Simulation summary

MoW$_3$Os$_2$Te$_8$ (space group #1)
functional: CAM-B3LYP
computed band gap: 3.13 eV